Simulation summary

BaSrPtO3 (C2/m) | HSE06 | minimum interatomic distance 2.013 Å